CrAu8 [I4/mmm] was studied in DFT-r2SCAN, where its near-Fermi-level density of states (DOS, window half-width ≈ 0.4 eV) equals 0.318 states/eV per atom, its spin polarization around the Fermi energy equals 0.22 % and its maximum spin magnetic moment on a single atom equals 3.987 μB.

A Ni-for-Au substitution (Ni<sub>Au</sub>) in Y<sub>2</sub>IrAuC [P4/mmm, tetragonal] (12.5% Ni) was studied in DFT-HSE06, where its near-Fermi-level density of states (DOS, window half-width ≈ 0.4 eV) equals 0.283 states/eV per atom.